Crystal, Symmetry, System, Method, Remark, Result
HfN, P6_3/mmc, -, TPSS, "doubtful: the k-mesh, or the interpolation on it, may be too coarse", electronic DOS in a window of about ±0.2 eV centered on the Fermi energy 0.257 states/eV per atom; average electron speed at the Fermi level 5.342 10⁵ m/s
SnSTe, P3m1, -, LDA, -, V/N 25.4 Å3/atom
K2NiO2, I4/mmm, "-3% biaxial strain in the (001) plane, other dimensions held", PET-OMat-S (machine-learned potential), -, softest optical mode frequency at q = 0 (negative if unstable) 93.37 cm⁻¹
RbMgScN2, P-4m2, -, LDA, -, V/N 18.9 Å3/atom
ordered Sn0.125Si0.875C, R3m, -, GFN1-xTB (tight binding), -, average electron effective mass 0.73 m0
HfZrTaO6, P3m1, -, PBE, -, lattice parameter a 3.575 angstrom; unit-cell edge length c 8.821 angstrom; mass density 9.298 g cm⁻³; average distance from each atom to its closest neighbor 2.177 angstrom; shortest Hf–neighbor distance in the first coordination shell 2.188 angstrom; longest Hf–neighbour distance in the first coordination sphere 2.211 angstrom
In2Al5P2As5, R3m, -, PET-MAD-S 1.6 (machine-learned potential), -, modulus of rigidity (Hill average) 36.56 GPa; Young's modulus E in the Hill approximation 92.77 GPa; C11 121.0 GPa; C12 42.72 GPa; C13 34.30 GPa; C33 137.5 GPa
Sn2Bi2SeTe4, Cm, -, PBEsol, -, V/N 32.8 Å3/atom